Q: What does r2SCAN meta-GGA give for Ba₂PdZn₆Ga in R3̄m, #166?
A: The electrons per atom (filled shells, Ba 5p) is 6.0, the band centre from the Fermi level (filled shells, Ba 5p) is -14.08 eV, the electrons per atom (filled shells, Pd 4d) is 9.6, the band centre from the Fermi level (filled shells, Pd 4d) is -3.47 eV, the electrons per atom (filled shells, Zn 3d) is 10 and the band centre from the Fermi level (filled shells, Zn 3d) is -7.47 eV.

Q: What does r2SCAN+rVV10 give for Y4AuBiSe2 in P2/m?
A: The electrons per atom (filled shells, Y 4d) is 2.1, the band centre from the Fermi level (filled shells, Y 4d) is -2.89 eV, the electrons per atom (filled shells, Au 5d) is 9.6, the band centre from the Fermi level (filled shells, Au 5d) is -5.08 eV, the electrons per atom (filled shells, Bi 6s) is 1.6 and the band centre from the Fermi level (filled shells, Bi 6s) is -11.38 eV.

Task: estimate the r2SCAN meta-GGA result for Hf₄NiCuSb₂ in Pm, #6.
Answer: electrons per atom (filled shells, Hf 5d) 3.2, band centre from the Fermi level (filled shells, Hf 5d) -2.19 eV, electrons per atom (filled shells, Ni 3d) 8.8, band centre from the Fermi level (filled shells, Ni 3d) -2.40 eV, electrons per atom (filled shells, Cu 3d) 9.6 and band centre from the Fermi level (filled shells, Cu 3d) -3.77 eV

Q: What does r2SCAN+rVV10 give for C₁₆H₁₂MnN₈ in C2/c, #15?
A: The electrons per atom (filled shells, H 1s) is 0.6 and the band centre from the valence band top (filled shells, H 1s) is -6.48 eV.

Task: estimate the r2SCAN meta-GGA result for TiFeCoSn in F4̄3m, #216.
Answer: electrons per atom (filled shells, Sn 5s) 1.3, band centre from the Fermi level (filled shells, Sn 5s) -8.97 eV, electrons per atom (filled shells, Sn 5p) 3.2 and band centre from the Fermi level (filled shells, Sn 5p) -4.12 eV

Q: What does r2SCAN meta-GGA give for Yb₂Ru₃Ga₁₀ in P4/mbm, #127?
A: The electrons per atom (filled shells, Yb 5d) is 2.3, the band centre from the Fermi level (filled shells, Yb 5d) is -3.30 eV, the electrons per atom (filled shells, Yb 4f) is 13.6, the band centre from the Fermi level (filled shells, Yb 4f) is -0.65 eV, the electrons per atom (filled shells, Ru 4d) is 7.4 and the band centre from the Fermi level (filled shells, Ru 4d) is -2.13 eV.

Q: What does r2SCAN meta-GGA give for EuNiGe₂ in Cmcm, #63?
A: The electrons per atom (filled shells, Ge 4s) is 1.3, the band centre from the Fermi level (filled shells, Ge 4s) is -8.83 eV, the electrons per atom (filled shells, Ge 4p) is 2.8 and the band centre from the Fermi level (filled shells, Ge 4p) is -3.07 eV.

Task: estimate the r2SCAN+U result for Ca₄Ti₄O₁₁ in Pm, #6.
Answer: electrons per atom (filled shells, Ti 3d) 2.0, band centre from the valence band top (filled shells, Ti 3d) -5.20 eV, electrons per atom (filled shells, O 2p) 5.1 and band centre from the valence band top (filled shells, O 2p) -4.83 eV